According to HSE06, an O atom (bonded to 3 Hf at 2.02 to 2.09 Å; 2.9 Å from the defect's centre; 3.2 Å into the monoclinic HfO2 from the interface) at an O vacancy with added 2 H (charge -2; 1.2 Å into the monoclinic HfO2 from the interface) in a stack of interface model of monoclinic HfO$_{2}$(001) on a-SiO$_{2}$ (remark: one small model of the interface) has a ground-state IAO charge of O of -0.72 e. At the HSE06 level, an O atom (bonded to 4 Hf at 2.08 to 2.42 Å; 4.8 Å into the amorphous HfO2 from the SiO2/HfO2 interface nearest the channel's upper face) in a stack of Al-doped HfO2/SiO2 on Si(001) (remark: one small model of the interface) shows a ground-state IAO charge of O of -0.80 e. According to HSE06, an O atom (bonded to 2 Si at 1.62 to 1.63 Å with an angle of 131°; 5.9 Å into the amorphous SiO2 from the interface) in a stack of SiO$_{2}$/Si(110) stack (remark: one small model of the interface) has a ground-state IAO charge of O of -0.92 e. According to HSE06, an O atom (bonded to 4 Al at 1.78 to 2.03 Å; 1.5 Å into the amorphous Al2O3 from the interface) in a stack of orthorhombic HfO2(100) on amorphous Al2O3 (remark: one small model of the interface) has a ground-state IAO charge of O of -0.88 e. According to HSE06, an O atom (bonded to 2 Si at 1.64 Å with an angle of 131°; 3.1 Å from the defect's centre; 0.9 Å into the amorphous SiO2 from the interface at the Si face (0001) of 4H-SiC) at a regular C-C bond with added H (charge 0; spin moment 1 μB; 1.0 Å into the 4H-SiC from the interface at the Si face (0001) of 4H-SiC) in a stack of 4H-SiC/SiO$_{2}$ heterostructure formed on the polar faces (model no. 4) (remark: one small model of the interface; the passivant doesn't stay bonded at the defect; the named bond stays whole, and another breaks) has a ground-state IAO charge of O of -0.91 e. At the HSE06 level, an O atom (bonded to 2 Si at 1.62 Å with an angle of 147°; 2.5 Å into the amorphous SiO2 from the Si0.75Ge0.25/SiO2 interface at the channel's upper face) in a stack of HfO$_{2}$/SiO$_{2}$ dielectric stack on the (001) surface of Si$_{0.75}$Ge$_{0.25}$ constrained in plane to the Si lattice constant (remark: one small model of the interface; the alloy is an ordered stand-in) shows a ground-state IAO charge of O of -0.92 e. At the HSE06 level, an O atom (bonded to 2 Al at 1.73 to 1.74 Å with an angle of 104°; 5.4 Å into the amorphous Al2O3 from the interface) in a stack of amorphous SiO$_{2}$ with an amorphous Al$_{2}$O$_{3}$ overlayer (remark: one small model of the interface) shows a ground-state IAO charge of O of -0.93 e. According to HSE06, an O atom (bonded to 3 Hf at 2.14 to 2.24 Å and 1 In at 2.29 Å; 0.5 Å into the amorphous HfO2 from the interface) in a stack of amorphous In$_{3}$GaZn$_{2}$O$_{8}$ with an amorphous HfO$_{2}$ overlayer (remark: one small model of the interface) has a ground-state IAO charge of O of -0.80 e.